Formula & Symmetry & System & Method & Remark & W–Se nearest-neighbour bond length for charge +2 [angstrom] & Magnitude of the W displacement from its lattice site for defect charge +2 [angstrom] & W–Se nearest-neighbour bond length for charge +1 [angstrom] & Magnitude of the W displacement from its lattice site for defect charge +1 [angstrom] & W–Se nearest-neighbour bond length for charge 0 [angstrom] & Magnitude of the W displacement from its lattice site for defect charge 0 [angstrom] \\
\hline
ordered Mg$_{0.25}$Zn$_{0.75}$Se & P$\bar{4}$3m, #215 & tungsten at the zinc position ($\mathrm{W_{Zn}}$), an ordered alloy & r2SCAN meta-GGA & this charge state isn't settled & 2.44 & 0.02 & 2.51 & 0.02 & 2.49 & 0.01 \\